Computed values

We ran r²SCAN on Cu2AgSiS4 (space group I-42m, no. 121) and found that its interband ε2 at 0.5 eV is 19, its interband ε2 at 0.75 eV is 9.5, its interband ε2 at 1 eV is 4.7, its interband ε2 at 1.25 eV is 2.0, its interband ε2 at 1.5 eV is 1.4 and its interband ε2 at 2 eV is 0.54. When Zn4Mg3Ca2 (space group C2/m, no. 12) is calculated with r²SCAN, the interband ε2 at 0.5 eV is 123, the interband ε2 at 0.75 eV is 73, the interband ε2 at 1 eV is 42, the interband ε2 at 1.25 eV is 26, the interband ε2 at 1.5 eV is 20 and the interband ε2 at 2 eV is 11.